Calculated properties

In2Cu4CaBa [Pmm2] was studied in DFT (r2SCAN), where its average distance d_avg from Ba to the 13 nearest atoms equals 3.424 Å.